[transition-state theory with Eckart tunneling on PBE0-D3(BJ)//ωB97X-D3(BJ)] MoOCl4 + HBr → Mo(OH)BrCl4 (addition, gas phase) (remark: not checked against measurements; may be far slower at low pressure): log10 k at 100 °C (high-pressure limit, k in cm³ molecule⁻¹ s⁻¹) = -26.0, log10 k at 200 °C (high-pressure limit, k in cm³ molecule⁻¹ s⁻¹) = -23.4, log10 k at 300 °C (high-pressure limit, k in cm³ molecule⁻¹ s⁻¹) = -21.6, log10 k at 400 °C (high-pressure limit, k in cm³ molecule⁻¹ s⁻¹) = -20.3
[HSE06 on r²SCAN geometries] non-crystalline In-Zn oxide of metal composition In:Zn = 5:1, O atom (neighbours Zn at 1.90 Å (which has 4 O), In at 2.14 Å (5 O), In at 2.17 Å (6 O), In at 2.48 Å (7 O); 3.91 Å from the defect) at an O vacancy holding one H (charge -1; as H on metal; the missing O was bonded to 3 In; nearest metals In at 1.9 Å, In at 2.0 Å, In at 3.4 Å, In at 3.5 Å and Zn at 3.5 Å) (remark: such values missed their lab check; a learned potential made the glass; it may ionize in a larger cell; metals trap two of the electrons, and in HSE06 such forms are almost never as stable as charge +1): ¹⁷O NMR quadrupolar coupling parameter C_Q = 2.79 MHz, electric-field-gradient (EFG) asymmetry η = 0.29